## H at an interstitial site in low-density amorphous InGaZnO₄, ρ = 4.75 g cm⁻³
DD-PBE0 results
remark: a learned potential made the glass; only 16 of 32 sites gave a value; leaves out levels buried in the valence band
standard deviation across sites of the occupied Kohn–Sham hydrogen level, in the -1 charge state: 0.14 eV

## H interstitial in 5:1:3 (In:Ga:Zn) amorphous In-Ga-Zn oxide
HSE06 (relaxed in HSE06) results
remark: a learned potential made the glass; probably too shallow; leaves out levels buried in the valence band
standard deviation across sites of the occupied Kohn–Sham hydrogen level, in the -1 charge state: 0.20 eV

## hydrogen interstitial (H_i) in amorphous In-Zn oxide with In:Zn = 5:1
HSE06 (relaxed in HSE06) results
remark: a learned potential made the glass; probably too shallow; leaves out levels buried in the valence band
standard deviation across sites of the occupied Kohn–Sham hydrogen level, in the -1 charge state: 0.15 eV

## H interstitial in 5:1:6 (In:Ga:Zn) amorphous In-Ga-Zn oxide
DFT-r2SCAN results
remark: a learned potential made the glass; probably too shallow; leaves out levels buried in the valence band
standard deviation across sites of the occupied Kohn–Sham hydrogen level, in the -1 charge state: 0.12 eV

## H interstitial in 2:3:1 (In:Ga:Zn) amorphous In-Ga-Zn oxide
HISS results
remark: a learned potential made the glass; leaves out levels buried in the valence band
standard deviation across sites of the occupied Kohn–Sham hydrogen level, in the -1 charge state: 0.24 eV